{"compound": "intermetallic BaSr7Pb16", "space_group": "Pm", "method": "PBEsol", "remark": "doubtful: the cells may differ in a second way, such as a distortion that only some of them made, so their differences needn't come from the stated change", "avg. NN distance at the Pb site (3 neighbors) [Å]": 3.223}
{"compound": "BaPbS2 (barium lead sulfide)", "space_group": "Pm", "method": "r2SCAN", "avg. NN distance at the Pb site (3 neighbors) [Å]": 2.817}